DFT results

1. BaN3Cl (P2_1/m): HSE06 E_form -0.92 eV atom⁻¹
2. PdAu3 (Pmm2): OFR2 mean atomic volume 16.5 Å³/atom
3. Sc3Pd2Ga3Si (P-62m): HSE06 mean atomic volume 17.4 Å³/atom
4. Ag2InGaSe4 (I-4): PET-MAD-S 1.6 (machine-learned potential) minimum optical phonon frequency ω_min at the Γ point (imaginary modes negative) 23.96 cm⁻¹
5. Ga2AlN2As (P3m1): r2SCAN volumetric mass density 5.210 g/cm^3, average nearest-neighbor distance 2.020 Å, cell parameter a 3.405 Å, c lattice constant 17.10 Å, average nearest-neighbor distance at the 4-coordinate As site 2.348 Å
6. Cu2VTeS3 (Cm), +1.5% biaxial strain in the (001) plane, other dimensions held: rVV10 minimum optical phonon frequency ω_min at the Γ point (imaginary modes negative) 72.49 cm⁻¹
7. AlAgZn (P-6m2): PET-MAD-S 1.6 (machine-learned potential) (remark: doubtful: the cell is unstable against strain in DFT) C11 106.1 GPa, C12 107.6 GPa, C13 56.48 GPa, C33 134.2 GPa, C44 -4.55 GPa
8. Cd2ScZn (F-43m): PET-OMat-S (machine-learned potential) bulk modulus B 64 GPa